Calculated properties

WMoS2Se2 (space group Cm) by PBE+D3(BJ) -> softest optical mode frequency at q = 0 (negative if unstable) 115.2 cm⁻¹, ε∞ (isotropic average) 13.15, zero-frequency electronic refractive index (directional average) 3.626
CaBe2CS (space group P3m1, trigonal), ε_biax = +3.6% in the (0001) plane by PBEsol+D3(BJ) (remark: doubtful) -> softest optical mode frequency at q = 0 (negative if unstable) 185.3 cm⁻¹
KNaCl2 (space group P-3m1, trigonal), ε_biax = +1.5% in the (0001) plane by DFT-PBE -> softest optical mode frequency at q = 0 (negative if unstable) 84.92 cm⁻¹, ε∞ (isotropic average) 2.373
NiAs-type MgTe (space group P63/mmc) by revPBE -> softest optical mode frequency at q = 0 (negative if unstable) 87.29 cm⁻¹, ε∞ (isotropic average) 8.831, zero-frequency electronic refractive index (directional average) 2.972
Tl2SnPbI6 (space group P4/m, tetragonal) by PET-OMAD-S (machine-learned potential) -> softest optical mode frequency at q = 0 (negative if unstable) -33.06 cm⁻¹
SiGe (space group P-6m2, hexagonal) by GFN1-xTB (tight binding) -> softest optical mode frequency at q = 0 (negative if unstable) 62.50 cm⁻¹
Mn3Co3Sn2 (space group P-4m2, tetragonal) by PET-OMat-S (machine-learned potential) -> softest optical mode frequency at q = 0 (negative if unstable) 92.44 cm⁻¹
β-tin nitride by PET-OMat-S+D3(BJ) (machine-learned potential) -> softest optical mode frequency at q = 0 (negative if unstable) -205.1 cm⁻¹
CsKH4SO5 (space group Cm, monoclinic) by MACE-MPA-0 (machine-learned potential) -> softest optical mode frequency at q = 0 (negative if unstable) 49.09 cm⁻¹
Fe6SnGeC2 (space group P4/mmm, tetragonal) by PET-OMat-S (machine-learned potential) -> softest optical mode frequency at q = 0 (negative if unstable) 114.9 cm⁻¹
tetragonal barium titanate, ε = +1% along [001], all other strain components zero by rigid-ion Morse (force field) (remark: doubtful) -> softest optical mode frequency at q = 0 (negative if unstable) 188.5 cm⁻¹
W3MoO12 (space group Cm) by CHGNet 0.3.0 (machine-learned potential) -> softest optical mode frequency at q = 0 (negative if unstable) 47.40 cm⁻¹
In6AlP3Sb4 (space group R3m) by DFT-PBEsol -> softest optical mode frequency at q = 0 (negative if unstable) 22.05 cm⁻¹
LaScF6 (space group P2/m, monoclinic) by DFT-PBE -> softest optical mode frequency at q = 0 (negative if unstable) -221.4 cm⁻¹, ε∞ (isotropic average) 2.640
TiTaCo6 (space group P4/mmm) by DFT (LDA) -> softest optical mode frequency at q = 0 (negative if unstable) 146.6 cm⁻¹
wurtzite indium antimonide, ε_biax = -1% in the (0001) plane by PET-OMAD-S+D3(BJ) (machine-learned potential) -> softest optical mode frequency at q = 0 (negative if unstable) 28.62 cm⁻¹